## OH-terminated amorphous Ta₂O₅ (4.7 OH nm⁻²), bis(cyclopentadienyl)dimethylhafnium adsorbed, A = 1.27 nm² per cell
r2SCAN+rVV10 results
remark: one patch of a glass that a learned potential made; the slab has a lower form
minimum C(molecule)–Ta(surface) distance: 2.73 Å
total Bader charge of the adsorbed molecule: 0.13 e